Calculated properties

1. V2Mn4GeSi (P4/mmm, tetragonal), P4/mmm order with 33% unlike pairs: r²SCAN+rVV10 (remark: doubtful: it includes the strain energy of another functional's geometry) energy relative to the P4/mmm order with 100% unlike pairs 181.8 meV/atom
2. MgRh4ZnGa2 (P4/mmm, tetragonal), P4/mmm order with 33% unlike pairs: SOGGA (remark: doubtful: it includes the strain energy of another functional's geometry) energy relative to the P4/mmm order with 100% unlike pairs 13.43 meV/atom